CuCd(AsO4)(OH) [Pnma] was studied in r²SCAN and HSE06, where its electronic contribution to the dielectric constant equals 3.53, its refractive index equals 1.88, its birefringence Δn equals 0.020, its sub-bandgap reflectance equals 0.093, its electronic polarizability equals 10.8 Å³ per formula unit and its max. polar LO freq. equals 3243 cm-1.
VS3 [P2_1/m] was studied in r²SCAN+rVV10 and PBEsol+U, where its electronic contribution to the dielectric constant equals 11.6, its ionic dielectric constant ε_ion equals 0.70, its refractive index equals 3.41, its birefringence Δn equals 1.042, its sub-bandgap reflectance equals 0.299 and its electronic polarizability equals 13.3 Å³ per formula unit.
Sr4OF6 [P4_2/nmc] was studied in HSE06, where its electronic contribution to the dielectric constant equals 2.22, its refractive index equals 1.49, its birefringence Δn equals 0.008, its sub-bandgap reflectance equals 0.039 and its electronic polarizability equals 13.3 Å³ per formula unit.
Sr2SnS3F2 [Pnma] was studied in HSE06, where its electronic contribution to the dielectric constant equals 4.09, its refractive index equals 2.02, its birefringence Δn equals 0.088, its sub-bandgap reflectance equals 0.114 and its electronic polarizability equals 20.4 Å³ per formula unit.